Computed values

- FeMgClI3, nanosheet: HSE06 (remark: doubtful) electron affinity 3.96 eV
- ordered HfS0.5Se1.5 (P-3m1, no. 164), nanosheet, 1L: vdW-DF-cx electron affinity 5.14 eV
- PtHfS4 (P2/m, no. 10), nanosheet, 1L: r2SCAN+rVV10 (remark: doubtful: the cell's symmetry or starting geometry may have kept it from a lower structure) electron affinity 5.26 eV
- ordered WS0.5Se1.5 (P2/m, no. 10), nanosheet, 2L: GGA-PBE electron affinity 3.79 eV
- Ti2FeP2Cl2(010) surface (Cm, no. 8), t_film = 8.2 Å: GGA-PBEsol (remark: doubtful) electron affinity 4.46 eV
- YAuS2(11-20) surface (P3m1, no. 156), t_film = 11.0 Å: GGA-PBE electron affinity 3.32 eV
- ordered CdS0.5Se0.5(110) surface (P4/mmm, no. 123), t_film = 11.0 Å: r²SCAN electron affinity 4.85 eV
- Na2PS3(110) surface (C2/m, no. 12), t_film = 11.1 Å: LAK electron affinity 1.83 eV